Sb$_{8}$SeS$_{5}$ (space group C2/m) by r2SCAN+D3(BJ) → Sb-site bond length averaged over the 6 nearest neighbours 2.999 Å